DFT results

Within r2SCAN-D4//ωB97X-D3(BJ), gaseous ZnMe2(SMe2) (name: (dimethyl sulfide)dimethylzinc) (remark: not checked against measurements) is found to have a vertical IP of 8.21 eV and an adiabatic ionization potential of 7.44 eV.